corundum-type gallium oxide, Au at an interstitial site by DD-RSH-CAM (remark: this charge state isn't settled) => closest gold–oxygen distance, charge state +1 2.07 Å, closest gold–oxygen distance, charge state -1 2.28 Å